Simulation summary

* monoclinic Mn₄Rh₅Sb (space group C2/m): r²SCAN+rVV10 largest atomic magnetic moment 3.89 μ_B, Js 1.47 T, abs((N_↑ − N_↓)/(N_↑ + N_↓)) at EF 53 %, energy by which FM order is favored over the best competing order 26 meV per magnetic atom
* monoclinic LaScNi₂C₄ (space group C2/m): DFT-r2SCAN shear modulus 86 GPa, E-modulus 220 GPa
* MoRe4Ni3 (space group Amm2): DFT-r2SCAN calculated VBM–CBM gap 0.00 eV
* monoclinic PdPoF₄ (space group C2): r²SCAN+rVV10 E_f -1.68 eV per atom
* cubic La₃ZnBr₃ (space group Pm-3m): DFT-r2SCAN density ρ 5.20 g/cc, E_compound − E_competing phases -53 meV/atom, cohesive energy of the solid 3.95 eV per atom, electronic density of states at the Fermi level N(EF) 0.24 per eV per atom
* triclinic manganese(II) oxide (MnO) (space group P-1): DFT-r2SCAN E_f -1.74 eV per atom; vs lab value: MnO (cubic, Fm-3m): formation enthalpy -385 kJ/mol, or -2 eV/atom (298 K)
* Ag2O (space group P42/mmc): DFT-PBE magnetic moment 0.00 Bohr magnetons per atom
* orthorhombic Ca₄La₂Au₂Cd (space group Immm): DFT-r2SCAN E_f -0.47 eV per atom
* cubic K₂CuScF₆ (space group Fm-3m): DFT-r2SCAN magnetic moment 0.00 Bohr magnetons per atom
* orthorhombic La₃Co₂Os₆B₆ (space group Fmmm): DFT-r2SCAN density ρ 12.47 g/cc, E_compound − E_competing phases 122 meV/atom, cohesive energy of the solid 6.64 eV per atom, electronic density of states at the Fermi level N(EF) 0.57 per eV per atom
* orthorhombic RbAlSb₂ (space group Pna2₁): r²SCAN+rVV10 magnetic moment 0.00 Bohr magnetons per atom
* orthorhombic LiBe₅H₁₁ (space group C222₁): DFT-PBEsol mean atomic volume 7.8 Å3/atom
* triclinic Ba₂TeSe₃ (space group P1): r²SCAN+rVV10 E_f -1.56 eV per atom
* tetragonal CsLiSiP₂ (space group I-4m2): DFT-HSE06 calculated VBM–CBM gap 1.17 eV
* rhombohedral TmAg₄Zn (space group R3m): DFT-r2SCAN E_f -0.21 eV per atom
* tetragonal Na₄MnOF₄ (space group P4/nmm): DFT-r2SCAN E_f -2.71 eV per atom